formula  symmetry  system  functional  remark  formation energy [eV/atom]
SrPdPO6  P312  -  BLYP  -  -1.66
Hg2SSe  P3m1  -  r2SCAN  -  -0.21
BeZnSi2P4  Ama2  -  PET-MAD-S 1.6 (machine-learned potential)  -  -0.37
HfSn2S4Se2  Cm  -  rev-vdW-DF2  -  -0.80
YLuCu2Si2  P-6m2  -  PET-OMat-S (machine-learned potential)  -  -0.67
W2S2SeTe  -  sheet  PET-OMAD-S (machine-learned potential)  -  -0.59
Sn3Pb3C4Ge2  Pmm2  -  HSE06  doubtful: it includes the strain energy of another functional's geometry  1.00
In2Ga4P3Sb3  P3m1  -  LDA  doubtful: it includes the strain energy of another functional's geometry  -0.14